DFT results

Pca21 CoAsS(010) on P-31m PbSb2O6(10-12) by r²SCAN+rVV10 -> interfacial work of separation 0.72 J m⁻², minimum atom–atom distance between film and substrate 2.08 Å, dipole-induced potential shift at the interface -0.32 eV
monolayer PbI<sub>2</sub> in contact with Pd (111) by r²SCAN+rVV10 with HSE06 band edges (remark: the sheet didn't stay whole; this method failed a lab check: a barrier's change between two contacts, against spectra) -> Schottky barrier Φ<sub>p</sub> 1.795 eV
Pt(001) on Al2O3(01−12) (corundum structure) by r²SCAN+rVV10 (remark: this method failed a lab check: a work of adhesion's change between two substrates) -> interfacial work of separation 1.47 J m⁻², min(W<sub>sep</sub>, 2γ_metal) 1.47 J m⁻², Young–Dupré contact angle 114 degrees [observed: Pt on Al2O3: work of adhesion = 1.817 J/m² (solid metal, grain boundary groove)]
TiRu contact on β-Ga<sub>2</sub>O<sub>3</sub> (-201) by DFT (r2SCAN) -> interfacial energy per unit area (γ<sub>int</sub>) 0.03 J m⁻²
Fm-3m TbAs(100) on Ia-3 Dy2O3(110) by r²SCAN+rVV10 with HSE06 band edges (remark: this method failed a lab check: a barrier's change between two metals on one substrate; 4f levels left out) -> Schottky barrier Φ<sub>n</sub> 1.72 eV, Schottky barrier Φ<sub>p</sub> 3.77 eV
Mo (110)/spinel-type ZnAl<sub>2</sub>O<sub>4</sub> (001) by r²SCAN+rVV10 -> interface distance d<sub>int</sub> 2.16 Å
BiI<sub>3</sub>/In2Se3-down van der Waals heterostructure by r²SCAN+rVV10 -> areal binding energy 10.13 meV/Å², vertical distance between the layers 3.653 Å, interface dipole (ID) -0.02 eV
I-42d CuGaTe2(103) on I-42d AgInS2(103) by hybrid DFT (HSE06) (remark: not checked against measurements) -> barrier height for holes going from CuGaTe<sub>2</sub> to AgInS<sub>2</sub> 1.10 eV, barrier height for electrons going from AgInS<sub>2</sub> to CuGaTe<sub>2</sub> 0.85 eV
ZrSi<sub>2</sub> (021)/InVO<sub>4</sub> (001) by r²SCAN+rVV10 (remark: this method failed a lab check: work of separation) -> interfacial work of separation 1.59 J m⁻²
PbSnO3/K0.5Na0.5TaO3 on PbSn0.25Ti0.75O3(001) by a dielectric-dependent hybrid+SOC (remark: this method failed a lab check: barrier for electrons) -> barrier height for electrons going from PbSnO<sub>3</sub> to K<sub>0.5</sub>Na<sub>0.5</sub>TaO<sub>3</sub> 0.092 eV
CuNbO<sub>3</sub> (021)/NaMgAs (101) by r²SCAN+rVV10 -> interfacial work of separation 1.16 J m⁻², minimum atom–atom distance between film and substrate 1.99 Å, dipole-induced potential shift at the interface 1.28 eV
CoSi<sub>2</sub> (110) on top of Al<sub>4</sub>CO<sub>4</sub> (110) by r²SCAN+rVV10 with HSE06 band edges (remark: this method failed a lab check: a barrier's change between two metals on one substrate) -> Schottky barrier Φ<sub>n</sub> 2.25 eV, Schottky barrier Φ<sub>p</sub> 2.96 eV